formula & symmetry & case & method & remark & work function φ [eV] & observed \\
\hline
ReSTe & #186 & two-dimensional (2D) nanosheet, layer count 2 & MS2 & doubtful & 3.87 & - \\
TiMoAl6 & #12 & (010) face, 3.8-Å-thick slab & DFT-PBE & - & 4.22 & - \\
CoAl & #166 & (10-10) face, 4.6-Å-thick slab & DFT-PBE & - & 4.05 & - \\
ZrTiSe2Te2 & #6 & two-dimensional (2D) nanosheet, layer count 2 & PBE+D3(BJ) & doubtful & 4.86 & - \\
Ag & #166 & (10-11) face, 7.4-Å-thick slab & DFT-PBEsol & - & 4.54 & Ag (phase not stated): work function = 4.5 eV (approximate value, before Cs deposition) \\
TiNbO4 & #119 & (100) face, 7.8-Å-thick slab & DFT (r2SCAN) & - & 3.68 & - \\
HfNi2Sb & #194 & (10-10) face, 7.2-Å-thick slab & DFT-PBEsol & - & 3.99 & - \\
TiPdSi2 & #11 & (001) face, 13.7-Å-thick slab & DFT-PBE & - & 4.88 & - \\
W2Mo5 & - & (0001) film, about 13 Å thick ({111} on the underlying cubic axes), with Re for the outermost Mo & DFT-PBEsol & - & 4.51 & - \\
CuFeSe2 & P3m1 & (11-20) surface, 3.9 Å film & DFT-PBE & - & 5.10 & - \\
NiAg2Al3 & P4/mmm & (110) surface, 6.3 Å film & DFT (LDA) & - & 4.55 & - \\
Pt2GeSi & #31 & (100) face, 5.4-Å-thick slab & PW91 & - & 4.77 & - \\
ScTaB2 & Pmn21 & (100) surface, 6.3 Å film & DFT-PBEsol & - & 3.67 & - \\
GeBi2Te4 & #160 & two-dimensional (2D) nanosheet, layer count 2 & vdW-DF-C09 & doubtful & 4.32 & - \\
NiHI & P63/mmc & (11-20) surface, 8.8 Å film & DFT-PBE & - & 5.25 & - \\
Fe3Co & #71 & (010) face, 5.9-Å-thick slab & DFT (LDA) & - & 4.63 & - \\